DFT results

When trigonal C6 Ta5 Zr1 (P-3m1) is calculated with DFT (PBEsol), the volumetric mass density is 13.17 g/cm^3, the mean distance to the closest neighbouring atom is 2.228 angstrom, the a is 3.166 angstrom, the unit-cell parameter c is 15.52 angstrom and the ⟨d_NN⟩ (Zr site, 6-fold coordination) is 2.305 angstrom.